Computed values

1. trigonal tellurium [P3₂21], (0001) in-plane biaxial strain of -2.25%, no out-of-plane cell relaxation: PBE+D3(BJ) calculated bandgap 0.00 eV; vs expt.: unstrained Te (hexagonal, P3121): band gap = 0.33 eV
2. orthorhombic BeCd₂MgSe₄ [Pmm2]: HSE06@PBE calculated bandgap 2.37 eV